Calculated properties

Crystal	System	Method	Remark	Result
O_i near the a-HfO$_2$/a-InGa$_3$Zn$_2$O$_8$ interface	inside the amorphous HfO$_2$ film, 4.1 Å off interface 2, 0 state bonded to 2 hafnium and 1 oxygen, -2 state bonded to 5 hafnium	HISS	one site in one model; a metastable level in HSE06; not converged with the cell's size; its depth differs with its charge; the same calculation in HSE06 missed its lab check	transition level above valence band of amorphous InGa3Zn2O8 (-1/-2) 1.99 eV
bare, unpassivated (0001) surface of the α polymorph of Al$_2$O$_3$	F atom (bonded to Al of the surface; F-surface Al 1.66 Å) of the adsorbed product of the step WF5* → WF4* + F* (earlier: WF6 dissociates at its bond to F), adsorption density 0.73 nm⁻²	r2SCAN ΔSCF on r2SCAN+rVV10 geometries	its lab check passed, but had no case like this; the product may have lower forms	core-level F 1s binding energy (from the vacuum level of the adsorbate-free surface, calibrated to one measured line) 688.51 eV